{"formula": "zinc-blende BN", "case": "N-site O neighboring a B-site vacancy, charge +1, spin 3/2, about C3v symmetry, nucleus: B with 4 N at 1.56 to 1.57 Å, 3.81 Å from the atom with the most spin, mean of 3 alike", "xc": "HSE06", "remark": "a state with opposed spins is lower; not HSE06's ground state; in a test radical the isotropic part was over 25% off the all-electron value", "principal ¹¹B hyperfine value (smallest in size) [MHz]": 0.26, "principal ¹¹B hyperfine value (middle in size) [MHz]": 0.28, "principal ¹¹B hyperfine value (largest in size) [MHz]": 1.60, "core-polarization part of the isotropic ¹¹B hyperfine coupling [MHz]": -0.23}